When Sc3NiSi3 in C2/m is calculated with PBEsol, the density is 4.04 g/cm³, the energy above competing phases is -2 meV/atom and the states at Fermi level is 0.49 per eV per atom. When Co3Ge5Si in C2/m is calculated with r²SCAN, the density is 6.46 g/cm³, the energy above competing phases is 209 meV/atom, the cohesive energy is 4.19 eV/atom and the states at Fermi level is 0.30 per eV per atom. When Ba2Sn3O8 in C2/m is calculated with HSEsol, the calculated least direct gap is 4.50 eV, the density is 6.16 g/cm³ and the energy above competing phases is 45 meV/atom. When scheelite-type ZrSiO4 is calculated with HSE06, the magnetic moment is 0.00 μB per atom.